First-principles data

The reaction O-H* + HfCp(OMe)3 → O-Hf(OMe)3* + CpH (HfCp(OMe)3 = (cyclopentadienyl)trimethoxohafnium) at a full inhibitor layer of (dimethylamino)trimethylsilane (bound by SiMe3(NMe2) + H* → SiC3H9* + C2H7N; 2.5 per nm²), less one molecule per cell, on a-HfO2 slab with 6.7 surface OH per nm² (supercell area 1.19 nm², p_gas = 10 Pa) was studied in transition-state theory on rev-vdW-DF2//r²SCAN+rVV10 (remark: not checked against measurements; one patch of a glass that a learned potential made; with estimated vibrations), where its Arrhenius activation energy of the reaction from the adsorbed state (250 °C) equals 0.91 eV, its log10 of the rate constant of the reaction from the adsorbed state in s⁻¹ (250 °C) equals 3.3, its log10 of the reverse rate constant in s⁻¹ (250 °C) equals -1.3 and its log10 of the reaction probability per collision (250 °C) equals -8.9. Within r²SCAN+rVV10, the reaction Si2Cl6 → SiCl3* + SiCl3* on pristine TiN(100) (1.16 nm² of surface per supercell) is found to have a zero-point correction to the transition-state energy (relative to the separated reactants) of -0.05 eV. The reaction O-[C3H9Si]* + HfCl4 → O-HfCl3* + [C3H9Si]Cl at a full inhibitor layer of (dimethylamino)trimethylsilane (bound by SiMe3(NMe2) + H* → SiC3H9* + C2H7N; 2.5 per nm²) on SiO2(101) (α-cristobalite, 4.9 single SiOH/nm²) (1.63 nm² of surface per supercell) was studied in ωB97M-V//r²SCAN+rVV10 (remark: not checked against measurements), where its transition-state energy (relative to the separated reactants) equals 0.84 eV and its reaction energy (from the separated reactants to the separated products) equals -0.35 eV.